Computed values

SrO in P63/mmc by r2SCAN → rms displacement along one axis at 0 K (Sr) 0.039 Å, rms displacement along one axis at 0 K (O) 0.061 Å
KBrF4 in I4/mcm by r2SCAN → rms displacement along one axis at 0 K (K) 0.064 Å, rms displacement along one axis at 0 K (Br) 0.047 Å, rms displacement along one axis at 0 K (F) 0.078 Å
K6MnSe4 in P6_3mc by r2SCAN+rVV10 → rms displacement along one axis at 0 K (K) 0.066 Å, rms displacement along one axis at 0 K (Mn) 0.050 Å, rms displacement along one axis at 0 K (Se) 0.050 Å
F6MgPb in R-3 by r2SCAN → rms displacement along one axis at 0 K (Pb) 0.032 Å, rms displacement along one axis at 0 K (Mg) 0.052 Å, rms displacement along one axis at 0 K (F) 0.067 Å